NbHgS2 [No. 187] | DFT (PBE) | formation energy: -0.8 eV/atom
La3Nb2N6 [I4/mmm] | r2SCAN meta-GGA | formation energy: -1.6 eV/atom
NpBa2LiO6 [No. 225] | r2SCAN+rVV10 | formation energy: -3.0 eV/atom
SnPt2Li [No. 225] | DFT (PBE) | formation energy: -0.6 eV/atom